First-principles data

| compound | space group | system | functional | remark | result |
|---|---|---|---|---|---|
| As4B2Ga3N | R3m, rhombohedral | with the lattice vectors of Ga3B2NP4 | DFT (PBEsol) | - | calculated band gap 0.00 eV |
| Pt-Rh-Cu compound PtRh2Cu | Cmmm, orthorhombic | - | DFT (PBEsol) | - | lowest zone-centre optic mode frequency (negative when imaginary) 92.83 cm^-1 |
| V-Al compound V2Al | I4/mmm, tetragonal | - | DFT (PBEsol) | without LO-TO splitting | ω_max(Γ) 354 cm^-1 |
| vanadium arsenide V3As | Pm-3n, cubic | with the lattice vectors of V3P | DFT (PBEsol) | doubtful: the average over energy may be far from the value at the Fermi level itself, and can even change the other way | DOS within ~0.2 eV of EF 0.590 states/eV per atom |
| Sr-Ca-Ag-Zn compound Sr5CaAg4Zn2 | C2/m, monoclinic | pressurized to 2 GPa | DFT (r2SCAN) | - | unit cell dimension a 10.70 angstrom; b-axis length 7.518 angstrom; lattice parameter c 8.534 angstrom; crystallographic density Dx 5.305 g/cm3; mean nearest-neighbor separation 3.216 angstrom; shortest Zn–neighbor distance in the first coordination shell 3.268 angstrom |
| Cd-Bi compound Cd4Bi | P-3m1, trigonal | - | r2SCAN+SOC | - | cell volume per atom 24.7 Å3/atom |
| RbKAg2Se2 | P-3m1 | - | DFT (PBEsol) | - | shear modulus (VRH average) 17.49 GPa; Young's modulus (Voigt–Reuss–Hill average) 44.39 GPa; elastic stiffness constant C11 84.05 GPa; elastic stiffness constant C12 41.53 GPa; elastic stiffness constant C13 13.33 GPa; elastic stiffness constant C33 31.52 GPa |
| aluminum selenide Al2Se5 | I4/m, tetragonal | under biaxial strain of -1% in the (001) plane | DFT (PBEsol) | - | cell volume per atom 23.2 Å3/atom |
| Nb-Au-Ag compound NbAuAg | Cmme, orthorhombic | - | DFT (PBEsol) | - | elastic-constant Debye temperature TD 181.0 K |
| GaIn5P4Sb2 | C222, orthorhombic | uniaxial strain ε = +1% along [010] | SG4 | - | lowest zone-centre optic mode frequency (negative when imaginary) 39.48 cm^-1 |
| Si2GeSn | P3m1 | at 0.5 GPa | optB88-vdW | - | cell volume per atom 24.5 Å3/atom |
| hafnium indium nitride Hf3InN4 | Pm-3m, cubic | - | DFT (r2SCAN) | - | crystallographic density Dx 12.21 g/cm3; mean nearest-neighbor separation 2.290 angstrom; unit cell dimension a 4.579 angstrom; mean interatomic distance between hafnium and its 6 nearest neighbouring atoms 2.290 angstrom; mean interatomic distance between indium and its 6 nearest neighbouring atoms 2.290 angstrom |